Simulation summary

Within rev-vdW-DF2, atomic H on the stepped Mo(321) surface (weakest-bound H at 14.4 atoms/nm² (8/cell), most stable site, others still adsorbed) is found to have a Δr_max of the host atoms (due to all H in the cell) of 0.17 Å and a host deformation energy E_def (per cell, all H atoms combined) of 0.32 eV. Within r2SCAN on HSE06 geometries, the (C(O) + Va(O)) complex in bixbyite indium oxide (charge +1, spin 1/2, about C1 symmetry, nucleus: O with 4 In at 2.16 to 2.21 Å, 2.93 Å from the atom with the most spin) (remark: this charge is never the stable one) is found to have a ¹⁷O quadrupole coupling constant of 1.01 MHz and a spin density integrated over the atom's Voronoi cell of 0.049 electrons. a single interstitial Mg atom in a-GeO2 (q = +2, mean over supercells) was studied in r²SCAN (remark: a learned potential made the glass), where its Bader charge of Mg in the initial-state minimum before the hop equals 1.78 e, its total spin magnetic moment at the initial NEB endpoint equals 0 μB, its distance between Mg and the closest neighboring atom in the initial configuration for migration equals 2.01 Å and its strain energy of the glass in the initial state of migration equals 1.75 eV. Within B2GP-PLYP-D3(BJ)//ωB97X-D3(BJ), the gas-phase dissociative ionization e⁻ + HfCl3 → HfCl2⁺ + Cl + 2 e⁻ (remark: not checked against measurements) is found to have a thermochemical threshold at 0 K of 12.68 eV. an isolated Ru atom on suspended defect-free single-layer 2H-MoS2, strained 4% biaxially in tension was studied in rev-vdW-DF2 on r2SCAN+rVV10 geometries (remark: not checked against measurements; assumes that the spin changes freely), where its energy barrier for passing through the monolayer from the landing site equals 0.95 eV and its energy barrier for passing through the monolayer from its lowest-energy site equals 1.25 eV. Within RPBE on rev-vdW-DF2 geometries, one Ga atom on a substrate-free 1H-TaS2 single layer with an isolated S vacancy in the upper atomic plane of S (remark: the same calculation in r2SCAN+rVV10 missed its lab check; a site away from the opening is lower) is found to have a binding energy at the most stable site, relative to the free atom (positive = bound) of 2.27 eV and a ΔE at the most stable site, relative to an adatom on the defect-free sheet of 0.41 eV. Within harmonic transition-state theory on rev-vdW-DF2, the reaction AlCl3* → AlCl2* + Cl* on Al-terminated θ-CuAl2(001) (remark: this method missed its lab check on barriers) is found to have a log10 of the forward rate constant in s⁻¹ at 200 °C of 10.0, a log10 of the forward rate constant in s⁻¹ at 300 °C of 10.5, a log10 of the forward rate constant in s⁻¹ at 400 °C of 10.9, a base-10 logarithm of the per-site reverse rate constant in s⁻¹ at 300 °C and unit coverages of 10.7 and a log10 of the fraction of gas-phase collisions with the surface that lead to reaction at 300 °C of 0.0. An O atom (neighbours Ga at 1.81 Å (which has 3 O), Ga at 1.98 Å (6 O), In at 2.02 Å (6 O); 3.26 Å from the defect) at an O vacancy (charge +1; the missing O was bonded to 2 In and 1 Ga; nearest metals Ga at 1.9 Å, In at 2.1 Å, In at 2.7 Å, Ga at 3.5 Å and Ga at 3.5 Å) in amorphous In-Ga-O with In:Ga = 1:2 was studied in LAK on r2SCAN geometries (remark: not checked against measurements; a learned potential made the glass; this form is never the stable one in HSE06), where its ¹⁷O isotropic hyperfine coupling constant equals -26.1 MHz, its ¹⁷O hyperfine tensor eigenvalue closest to zero equals -14.3 MHz, its ¹⁷O hyperfine coupling A_yy (intermediate-magnitude principal value) equals -14.7 MHz and its ¹⁷O hyperfine coupling A_zz (largest-magnitude principal value) equals -49.1 MHz.